[AMSET without the carriers' screening of phonons (r2SCAN's bands fitted to HSE06's, with spin-orbit coupling)] tetragonal InCu2LuTe4 (I-4), temperature: 600, bands: hse06, carriers: holes, doping: 19: AMSET-calculated hole mobility μ_h at 600 K = 12 cm²/Vs, μ_h (AMSET, 600 K, second-best axis) = 11 cm²/Vs, relative contribution of polar optical phonons to hole scattering in the pure crystal at 600 K = 92 %, hole POP scattering rate at 600 K (undoped crystal) = 91.4 per ps, hole mobility at p = 10¹⁹ cm⁻³ and 600 K (AMSET) = 10 cm²/Vs, hole conductivity σ_p from AMSET (10¹⁹ holes/cm³, 600 K) = 15 S/cm
[HSE06] monoclinic gallium sesquiselenide (Ga2Se3) (C2/m): net magnetization = 0.0 μB per atom
[r2SCAN] rhombohedral Sn3Co4Ge3Te6 (R-3), (10-11)-oriented surface, nonmagnetic calculation: surface energy per unit area = 0.7 J/m²
[r2SCAN] Zn2OSe (I-42d): aa component of the lattice thermal conductivity tensor at 300 K (BTE with r2SCAN force constants) = 10.82 W m⁻¹ K⁻¹, component of the lattice thermal conductivity tensor along b at 300 K (DFT-r2SCAN, BTE) = 10.82 W m⁻¹ K⁻¹, c-axis lattice thermal conductivity at 300 K from the Boltzmann transport equation with r2SCAN = 12.27 W m⁻¹ K⁻¹, phonon mean free path at which the normalized cumulative κ_L reaches 0.5 (BTE with r2SCAN, T = 300 K) = 94.0 nm, κ_L (avg., isotopically pure, 300 K, r2SCAN-BTE) = 11.80 W m⁻¹ K⁻¹, proportion of heat-carrying phonon scattering due to four-phonon interactions in an r2SCAN BTE calculation at 300 K = 9.7 %